Calculated properties

At the r2SCAN+rVV10 level, LaOBr(001)/CoSi2(110) (remark: an idealized interface; this method failed its lab check) shows an inverse interface capacitance with frozen ions of 5.8 m²/F and an added equivalent oxide thickness with frozen ions of 2.0 Å.
According to r2SCAN+rVV10, rhombohedral Al2O3(0001)/Pd(111) (remark: an idealized interface; this method failed its lab check) has an inverse interface capacitance with frozen ions of -2.2 m²/F and an added equivalent oxide thickness with frozen ions of -0.7 Å.
At the r2SCAN+rVV10 level, ferroelectric orthorhombic HfO2(100)/δ-NbN(100) (remark: an idealized interface; this method failed its lab check) shows an inverse interface capacitance with frozen ions of 0.6 m²/F and an added equivalent oxide thickness with frozen ions of 0.2 Å.
At the r2SCAN+rVV10 level, AlN(10-10)/Mo(110) (remark: an idealized interface; this method failed its lab check) shows an inverse interface capacitance with frozen ions of -1.5 m²/F and an added equivalent oxide thickness with frozen ions of -0.5 Å.
According to r2SCAN+rVV10, amorphous SiO2/Si(111), slab 3 of 3 (remark: an idealized interface; not checked against measurements) has an inverse interface capacitance with frozen ions of 4.7 m²/F and an added equivalent oxide thickness with frozen ions of 1.6 Å.
At the r2SCAN+rVV10 level, Cmc21 Si2N2O(110) on Fm-3m Cu(100) (remark: an idealized interface; this method failed its lab check) shows an inverse interface capacitance with frozen ions of -1.9 m²/F and an added equivalent oxide thickness with frozen ions of -0.7 Å.
At the r2SCAN+rVV10 level, cubic HfO2(110) (distorted by relaxation)/FeCo(110) (remark: an idealized interface; this method failed its lab check) shows an inverse interface capacitance with frozen ions of -0.5 m²/F and an added equivalent oxide thickness with frozen ions of -0.2 Å.
At the r2SCAN+rVV10 level, tetragonal ZrO2(001)/Nb(100) (remark: an idealized interface; this method failed its lab check) shows an inverse interface capacitance with frozen ions of -2.1 m²/F and an added equivalent oxide thickness with frozen ions of -0.7 Å.